Simulation summary

AM05+U predicts that spinel dicobalt silicate ((001) plane strained biaxially by +3%) has a net moment of 0.86 μB per atom.
AM05 gives VN (Fm-3m) (on the lattice of NbN) a net moment of 0.26 μB per atom.
PW91 gives CrWSb2 (chromium tungsten antimonide) (P-3m1) a net moment of 0.94 μB per atom.
revPBE gives beta-manganese(IV) oxide (P42/mnm) (ε_[001] = -1%, uniaxial) a net moment of 0.00 μB per atom.
RPBE predicts that intermetallic MnIr3 (P63/mmc) (remark: not the ground state) has a net moment of 0.45 μB per atom.
LDA (VWN) predicts that intermetallic MnCoNi6 (R-3m) has a net moment of 0.92 μB per atom.
DFT (LDA) gives CrMnO4 (chromium manganese oxide) (Cmmm) (ε_[001] = +2.4%, uniaxial) a net moment of 0.41 μB per atom. Experiment gives unstrained Mn0.5Cr0.5O2 (alloy, orthorhombically distorted rutile, CaCl2 type, Pnnm) a saturation moment per atom of 0.107 μB.
DFT-PBEsol gives intermetallic TiW3Co8 (P-4m2) a net moment of 0.21 μB per atom.
PBE+D3(BJ) predicts that VReS2Se2 (P3m1) has a net moment of 0.04 μB per atom.
DFT-r2SCAN gives KCr4V3O12 (R-3) a net moment of 0.80 μB per atom.
PBE+D3(BJ) gives NbMo2ReS8 (P-6m2) (-0.5% biaxial strain in the (0001) plane) a net moment of 0.03 μB per atom.
DFT (LDA) gives intermetallic FePt2Ni9 (Cmmm) a net moment of 0.75 μB per atom.